DFT results

bare TiN(100) slab, reaction HfCp(OMe)3 → C8H13HfO3* + H* (by C-H scission, with the H going to the surface's N; HfCp(OMe)3 = (cyclopentadienyl)trimethoxohafnium), 1.16 nm² supercell by r2SCAN+rVV10 => d_H-N (new bond, product state) 1.07 angstrom